First-principles data

compound & space group & system & method & result \\
\hline
rhombohedral Cu₂MgRh₄S₈ (copper magnesium rhodium sulfide) & No. 166 & holes & HSE06+SOC & peak relaxation-time-normalized power factor at 300 K 27 ×10¹⁰ W/(m K² s); peak relaxation-time-normalized power factor at 600 K 35 ×10¹⁰ W/(m K² s); peak relaxation-time-normalized power factor at 900 K 41 ×10¹⁰ W/(m K² s) \\
hexagonal La₃BeCrS₇ (lanthanum beryllium chromium sulfide) & No. 173 & evaluated at temperature T = 600 K & DFT (r2SCAN) & phonon frequency at 50% of cumulative κ_lat (grain size 100 nm) 46 1/cm; phonon frequency at 90% of cumulative κ_lat (grain size 100 nm) 169 1/cm \\
trigonal Mg₂ZnAs₂ (magnesium zinc arsenide) & No. 156 & - & DFT (r2SCAN) & electron–LO-phonon coupling constant α_e 0.569; electron-polaron binding energy E_b 17 meV; electron polaron effective mass 0.25 m0; valence-band Fröhlich constant 0.808; E_bind of the hole polaron 24 meV; mean longitudinal optical phonon energy 29 meV \\
full-Heusler Ba₂AuSb & - & - & r2SCAN and r2SCAN+rVV10 & ion-clamped dielectric constant 15.3; phonon contribution to the static permittivity 10.6; refractive index 3.91; birefringence δ 0.000; below-gap reflectance 0.352; α_e 27.2 Å³ per formula unit \\
monoclinic Tb₂Cu(SO₄)₂(OH)₄ & No. 14 & - & DFT (r2SCAN) & rms displacement of H along the a axis at 298 K 0.124 Å; rms displacement u_rms of H along [010] at T = 298 K 0.176 Å; 298 K rms displacement ⟨u_c²⟩^(1/2) of hydrogen atoms 0.171 Å; rms displacement of S along the a axis at 298 K 0.067 Å; rms displacement u_rms of S along [010] at T = 298 K 0.081 Å; 298 K rms displacement ⟨u_c²⟩^(1/2) of sulfur atoms 0.082 Å \\
orthorhombic intermetallic Er₃Ir₃Ga₈ & No. 71 & - & DFT (r2SCAN) & resistivity temperature coefficient α at 300 K 0.35 % per K; resistivity ρ at T = 77 K 12 micro-ohm cm; resistivity of a 8 nm nanowire along the most favorable of the three axes at 300 K 72 micro-ohm cm; electronic mean free path λ at T = 300 K weighted by contribution to the current 4.1 nm; Drude relaxation time at 300 K 8.7 fs; electronic part of the thermal conductivity at 300 K derived from the electrical resistivity via the W–F law 11 W m-1 K-1 \\
C4H18Cl6Hg3N2O2S2 & P-1 & electrons & HSE06+SOC & Seebeck coefficient S at T = 600 K and doping concentration 1e+18 cm⁻³ -613 uV/K; Seebeck coefficient S at T = 600 K and doping concentration 1e+19 cm⁻³ -415 uV/K; Seebeck coefficient S at T = 600 K and doping concentration 1e+20 cm⁻³ -222 uV/K; Seebeck coefficient S at T = 600 K and doping concentration 1e+21 cm⁻³ -52 uV/K \\
Ir2S3 & Pbcn & at 300 K & DFT (r2SCAN) & κ_L 28 W m-1 K-1; lattice thermal conductivity κ_l in the absence of isotopic disorder 28 W m-1 K-1; κ_L at 100 nm grain size 12 W m-1 K-1; lattice contribution to the thermal diffusivity 12 mm²/s; heat capacity at constant volume (C_v) 2.23 MJ/(m³ K); heat-capacity-weighted anharmonic linewidth-to-frequency ratio in percent 0.30 \\
triclinic magnesium disulfate & No. 2 & - & DFT (r2SCAN) & wavenumber ν̃ of the most intense IR line 1280 1/cm; highest infrared intensity among the vibrational modes 1062 km/mol; combined IR intensity of all vibrational modes 5623 km/mol; maximum polar-mode LO frequency ω_LO 1382 1/cm \\
monoclinic BiRuSe (bismuth ruthenium selenide) & No. 14 & electrons & HSE06+SOC & Seebeck coefficient S at T = 600 K and doping concentration 1e+18 cm⁻³ -600 uV/K; Seebeck coefficient S at T = 600 K and doping concentration 1e+19 cm⁻³ -406 uV/K; Seebeck coefficient S at T = 600 K and doping concentration 1e+20 cm⁻³ -218 uV/K; Seebeck coefficient S at T = 600 K and doping concentration 1e+21 cm⁻³ -89 uV/K \\
monoclinic RhSbS₄ & No. 12 & - & r2SCAN+rVV10 & one-dimensional r.m.s. amplitude of vibration of rhodium atoms at 298 K 0.069 Å; one-dimensional r.m.s. amplitude of vibration of antimony atoms at 298 K 0.081 Å; one-dimensional r.m.s. amplitude of vibration of sulfur atoms at 298 K 0.083 Å \\
orthorhombic bismuth selenide chloride & No. 62 & evaluated at temperature T = 300 K & r2SCAN+rVV10 & median phonon group velocity (heat-carrying modes, κ_max direction) 1.2 km s⁻¹; median phonon scattering time for heat-carrying modes in the direction of best heat conduction 8.4 ps \\